First-principles data

[BEEF-vdW] Rh4PtAl5(110) surface (space group P4/mmm), 8.3 Å film (remark: doubtful: it includes the strain energy of another functional's geometry): surface energy = 1.7 J/m²